Simulation summary

- aqueous [Sr(C4H4O6)(OH)(H2O)5]⁻ ion, distorted pentagonal bipyramidal, singlet, ligand bound by 1 carboxyl O, protonated at alcohol O ×2; ligand, in any protonation state: L-tartrate: ωB97M-V/SMD//B3LYP-D4 with no outer waters Sr–O(carboxy) WBI 0.07, Wiberg bond order of the Sr–hydroxide bond 0.07, lowest Sr–O(H2O) WBI 0.04, WBI_max(Sr–OH₂) 0.06